According to r2SCAN ΔSCF on r2SCAN+rVV10 geometries, a surface Mo atom (bonded to O and 10 Mo, and to C of the adsorbate; 1.0 Å below the adsorbate-free surface's top heavy atom) beside reacted GaEt3 (split into C4H10Ga (on O) and C2H5 (on Mo)) on Mo(110), with half a layer of O in threefold hollows (2×1) (coverage 0.89 per nm²) (remark: its lab check passed, but had no case like this; other products may be lower) has a Mo 3d5/2 binding energy (referenced to the Fermi level, calibrated to one measured line) of 228.18 eV, an EB(Mo 3d5/2) − EB(substrate Mo 3d5/2) of 0.28 eV, an initial-state term of ΔEB(Mo 3d5/2) relative to the substrate line of 0.36 eV and a screening component of the substrate-referenced molybdenum 3d5/2 binding-energy shift of -0.08 eV.